Computed values

When the (103) surface of ZrMnIr (Imma) is calculated with r2SCAN meta-GGA, the surface formation energy is 2.25 J m-2.
When monoclinic NbKSBr4 (C2) is calculated with HSE06+D3, the theoretical smallest direct gap is 2.66 eV, the theoretical energy gap including spin-orbit interaction is 2.45 eV, the ρ is 3.97 g/cc and the signed distance to the hull of all other phases (positive above) is 69 meV/atom.